First-principles data

* V on Cu's site in amorphous Cu50Ta50, mean over sites: RPBE on r2SCAN geometries (remark: the same calculation in r2SCAN missed its lab check; a learned potential made the glass; only 1 site gave a value; sites were chosen for an easy hop of the host's atom) activation energy of the vacancy hop relative to that of Cu itself (difference in barriers minus vacancy binding) 0.09 eV